Calculations on Os replacing Fe (next to 1 Fe, 7 Ru and 6 V) in V₂Ru₃Fe₃ [R3m, No. 160] (1/12 substitution) with DFT-r2SCAN (remark: doubtful) yield a density of states within about 0.4 eV of the Fermi level of 0.647 states/eV per atom, a spin polarisation near the Fermi level of -6.95 %, a net spin moment of the cell of 36.72 μB and a largest spin moment on one atom of 3.282 μB.
Calculations on neutral H in an interstitial position in WTi₂C₂Si [P3m1, No. 156] (48-atom host supercell) with DFT-HSE06 yield a density of states within about 0.4 eV of the Fermi level of 0.302 states/eV per atom.
Calculations on CaCu₂Al₃ [P6/mmm, No. 191] with DFT (LDA) (remark: doubtful) yield a density of states within about 0.4 eV of the Fermi level of 0.307 states/eV per atom.
Calculations on TiTa2Si5Ge [C2] with DFT-PBEsol yield a density of states within about 0.4 eV of the Fermi level of 0.276 states/eV per atom and an energy of mixing from TiTa2Ge6 and TiTa2Si6 in the C222 structure of 7.829 meV/atom.
With DFT-r2SCAN, we obtain for Sr substituting for Nb in A15 Nb3Sn [Pm-3n] (1 in 24) a density of states within about 0.4 eV of the Fermi level of 0.973 states/eV per atom.
Calculations on neutral Ni on the Co site in CoPtNi₃Al₃ [P4mm, No. 99] (32-atom host supercell) with DFT-r2SCAN yield a density of states within about 0.4 eV of the Fermi level of 0.670 states/eV per atom.
With DFT-r2SCAN, we obtain for Mo₃VS₆Se₂ [Cm, No. 8] a density of states within about 0.4 eV of the Fermi level of 0.316 states/eV per atom.
With DFT (LDA), we obtain for Ga replacing Al (site 1 of 3) in CuAl₅ [P4/mmm, No. 123] (1/20 substitution) a density of states within about 0.4 eV of the Fermi level of 0.345 states/eV per atom.
With SG4, we obtain for TaW₃Mo₄ [Pmmm, No. 47] a density of states within about 0.4 eV of the Fermi level of 0.472 states/eV per atom.
With HSE12, we obtain for a neutral vanadium vacancy in TiVSi₄ [C2/m, No. 12] (36-atom host supercell) a density of states within about 0.4 eV of the Fermi level of 0.219 states/eV per atom.
Calculations on Pt₂Cu₃ [Pm, No. 6] with DFT-PBEsol yield a density of states within about 0.4 eV of the Fermi level of 0.572 states/eV per atom.
Calculations on RhMn₂NiSe₈ [C2/m, No. 12] with DFT-HSE06 (remark: not the ground state) yield a density of states within about 0.4 eV of the Fermi level of 0.248 states/eV per atom, a spin polarisation near the Fermi level of 46.81 % and a largest spin moment on one atom of 3.685 μB.